* TiAgCu2 (Fm-3m): SCAN electronic density of states near the Fermi level (within about 0.2 eV) 0.713 states/eV per atom, average Fermi velocity 3.607 10⁵ m/s
* CoGeNiSi (Pmc2_1), under uniaxial strain of -4.5% in the [100] direction, other dimensions fixed: rev-vdW-DF2 electronic density of states near the Fermi level (within about 0.2 eV) 0.337 states/eV per atom
* NaAgSn intermetallic (P6_3/mmc), lattice parameters set to NaCuSn values: DFT-PBE electronic density of states near the Fermi level (within about 0.2 eV) 0.354 states/eV per atom
* ordered Hf0.25Zr0.75N (C2/m): rev-vdW-DF2 electronic density of states near the Fermi level (within about 0.2 eV) 0.309 states/eV per atom
* Mn6GaSn intermetallic (P-6m2): DFT (LDA) electronic density of states near the Fermi level (within about 0.2 eV) 1.495 states/eV per atom, spin polarization around the Fermi energy 60.79 %, largest local spin magnetic moment μ_spin 1.215 μB
* Ni2AuSn intermetallic (Cmcm), (001) biaxial strain, ε = +1.2%: vdW-DF-C09 electronic density of states near the Fermi level (within about 0.2 eV) 0.555 states/eV per atom
* yttrium copper cobalt phosphide YCuCoP2 (I-4m2): rSCAN electronic density of states near the Fermi level (within about 0.2 eV) 0.325 states/eV per atom
* Fe5Co4Mn (P4/mmm): DFT (LDA) electronic density of states near the Fermi level (within about 0.2 eV) 1.131 states/eV per atom, spin polarization around the Fermi energy -27.02 %, largest local spin magnetic moment μ_spin 2.599 μB
* AlBP2 (P-3m1): r2SCAN+D4 electronic density of states near the Fermi level (within about 0.2 eV) 0.286 states/eV per atom
* CrB-type SiSr, under biaxial strain of +2.4% in the (100) plane, other dimensions fixed: DFT (LDA) electronic density of states near the Fermi level (within about 0.2 eV) 0.393 states/eV per atom
* D1a MoNi4, under biaxial strain of +1.5% in the (001) plane, other dimensions fixed: DFT-r2SCAN electronic density of states near the Fermi level (within about 0.2 eV) 1.025 states/eV per atom
* MnRh2Lu intermetallic (Fm-3m): RPBE electronic density of states near the Fermi level (within about 0.2 eV) 0.453 states/eV per atom, average Fermi velocity 3.253 10⁵ m/s, spin polarization around the Fermi energy 43.20 %, largest local spin magnetic moment μ_spin 3.760 μB
* C3Ge3Sn2 (P3m1): DFT-PBE electronic density of states near the Fermi level (within about 0.2 eV) 0.183 states/eV per atom
* CNb2Sn MAX phase: LDA (VWN) electronic density of states near the Fermi level (within about 0.2 eV) 0.441 states/eV per atom
* strontium ruthenium niobium oxide Sr2RuNbO6 (I4/m), (001) biaxial strain, ε = -4.5%: DFT-PBEsol electronic density of states near the Fermi level (within about 0.2 eV) 0.299 states/eV per atom, spin polarization around the Fermi energy -82.44 %, largest local spin magnetic moment μ_spin 0.556 μB
* CuAl3 (C2/m): DFT (LDA) electronic density of states near the Fermi level (within about 0.2 eV) 0.345 states/eV per atom